{"formula": "bare Ru(0001)", "case": "surface Ru atom (bonded to H and 9 Ru, and to Si of the adsorbate; 0.1 Å above the adsorbate-free surface's top heavy atom; one of 3 alike) beside reacted SiH4 (split into SiH (on Ru) and 3 × H (on Ru)), coverage 0.99 per nm²", "xc": "r²SCAN on r²SCAN+rVV10 geometries", "remark": "other products may be lower", "Ru Bader charge (ground state) [e]": -0.19, "Ru Bader charge (core-hole state, incl. hole charge) [e]": -0.47, "initial-state Ru 3d5/2 CLS range over like atoms (max − min) [eV]": 0.08}
{"formula": "clean RuAl(110) slab", "case": "surface Ru atom (bonded to 6 Al and 4 Ru, and to Cl of the adsorbate; 0.1 Å above the adsorbate-free surface's top heavy atom; one of 3 alike) beside reacted GaCl3 (split into ClGa (on Ru) and 2 × Cl (on Al and Ru)), adsorption density 1.00 nm⁻²", "xc": "r²SCAN on r²SCAN+rVV10 geometries", "remark": "other products may be lower", "Ru Bader charge (ground state) [e]": -1.53, "Ru Bader charge (core-hole state, incl. hole charge) [e]": -1.39}